Computed values

PBEsol on HSE06 geometries gives Li on Al's site in alpha-Al2O3 in R-3c (charge -1, spin 1/2, about C1 symmetry, nucleus: Al with 6 O at 1.86 to 2.01 Å, 2.01 Å from the atom with the most spin) an aluminum-27 nuclear quadrupole coupling eQV_zz/h of 2.94 MHz and a ∫(ρ↑ − ρ↓) dV over the atom's Voronoi cell of -0.004 electrons.
RPBE//r2SCAN+rVV10 gives the reaction Sn* + 4 F* + Hacnac(g) → Sn vacancy + SnF3(acnac)(g) + HF(g) (acnac = 4-iminopent-2-en-2-olate) at a top Sn atom (originally bonded to 6 F) on SnF4(001) (lateral cell area of 1.65 nm²) (remark: r2SCAN+rVV10 missed its lab check on which materials etch) an overall ΔE per removed atom of 1.16 eV.